Computed values

| Crystal | Space group | Theory | Result |
|---|---|---|---|
| Hf₆ZnIn | P4/mmm, tetragonal | r²SCAN | interband imaginary permittivity ε″ at 3 eV 12; interband imaginary permittivity ε″ at 5 eV 7.8 |
| ZrTiFe₂ | Fm3̄m, cubic | r²SCAN | interband imaginary permittivity ε″ at 0.5 eV 42; interband imaginary permittivity ε″ at 0.75 eV 20; interband imaginary permittivity ε″ at 1 eV 20; interband imaginary permittivity ε″ at 1.25 eV 20; interband imaginary permittivity ε″ at 1.5 eV 19; interband imaginary permittivity ε″ at 2 eV 19 |